N12 predicts that Mg₂Hg₃Se₃Te₂ [R3m, rhombohedral] (+3% biaxial strain in the (0001) plane) has a lowest optical phonon at the zone centre (negative if imaginary) of 13.33 cm⁻¹.
DFT (PBEsol) predicts that GaSiCN [P3m1, trigonal] has a lowest optical phonon at the zone centre (negative if imaginary) of 194.0 cm⁻¹, a mean lattice thermal conductivity at 300 K of 196.7 W/(m K), a lattice thermal conductivity across the c axis at 300 K of 211.6 W/(m K), a lattice thermal conductivity along the c axis at 300 K of 166.8 W/(m K) and a mean lattice thermal conductivity at 300 K with a single isotope of each element of 214.0 W/(m K).
HSE06 hybrid DFT gives pyrite-type GeN₂ a lowest optical phonon at the zone centre (negative if imaginary) of 229.6 cm⁻¹.
HSE06 hybrid DFT gives RaCaSe₂ [R3̄m, rhombohedral] a lowest optical phonon at the zone centre (negative if imaginary) of 79.73 cm⁻¹.
r2SCAN meta-GGA gives Zn₅Se₄Te [R3m, rhombohedral] a lowest optical phonon at the zone centre (negative if imaginary) of 34.83 cm⁻¹.
DFT (PBEsol) predicts that Mg₃Hf₂ZrPd₆ [Immm, orthorhombic] has a lowest optical phonon at the zone centre (negative if imaginary) of 48.94 cm⁻¹.
MACE-MPA-0 (machine-learned potential) predicts that FeCo₂AlC [P4/mmm, tetragonal] (+2% biaxial strain in the (100) plane, other dimensions held) has a lowest optical phonon at the zone centre (negative if imaginary) of 107.7 cm⁻¹.
SevenNet-0 (machine-learned potential) predicts that Ag₂ZnPbS₄ [I4̄, tetragonal] has a lowest optical phonon at the zone centre (negative if imaginary) of 33.98 cm⁻¹.
DFT (PBEsol) predicts that Li4CuNI2 [Immm] has a lowest optical phonon at the zone centre (negative if imaginary) of 54.66 cm⁻¹.
DFT (PBEsol) gives Co₂NbSi₂ [I4/mmm, tetragonal] (+2.4% biaxial strain in the (100) plane) a lowest optical phonon at the zone centre (negative if imaginary) of 141.4 cm⁻¹.
PET-OMAD-S (machine-learned potential) gives Al5AsSb4 [R3m] a lowest optical phonon at the zone centre (negative if imaginary) of 38.49 cm⁻¹.
DFT (PBEsol) gives Ga₅N₂P₃ [Imm2, orthorhombic] a lowest optical phonon at the zone centre (negative if imaginary) of 81.97 cm⁻¹.